Computed values

1. α-cristobalite SiO2(101) with 4.9 F per nm², etch step (*O)3SiF + HF(g) + NH3(g) → (*O)2SiF2 + *OH + NH3(g) (HF breaking the Si-O back bond, with NH3 as the proton's relay), 1.63 nm² cell: r2SCAN+rVV10 (remark: the saddle covers only a later part of the step; charges from the smooth valence density) partial charge (Bader) on the reacting oxygen at the transition state -1.53 e, partial charge (Bader) on the reacting silicon at the transition state 3.27 e, partial charge (Bader) on the reacting fluorine at the transition state -0.84 e, partial charge (Bader) on the reacting nitrogen at the transition state -1.28 e